Computed values

K2BaUSe4 [P2/m] by r²SCAN+rVV10 shifted to the HSE06 gap -> index of refraction at 589 nm for light polarized 32° from the c-axis 2.09, refractive index at 589 nm in a direction 14° from the a axis 2.28, index of refraction along b at a wavelength of 589 nm 2.28
K2Rh2NpS6 [C2/m] by r²SCAN shifted to the HSE06 gap -> n(589 nm, E ⊥ ab) 2.54, index of refraction along b at a wavelength of 589 nm 3.26, refractive index n along [100] at λ = 589 nm 3.27
orthorhombic C4H8N2O2 [No. 61] by r²SCAN+rVV10 shifted to the HSE06 gap -> refractive index n along [100] at λ = 589 nm 1.51, index of refraction along b at a wavelength of 589 nm 1.78, refractive index at 589 nm for light polarized along c 1.63
BaCrF5 [C2/c] by r²SCAN+U shifted to the HSE06 gap -> index of refraction at 589 nm for light polarized 3° from the c-axis 1.46, index of refraction along b at a wavelength of 589 nm 1.48, RI at 589 nm (almost normal to the bc plane) 1.50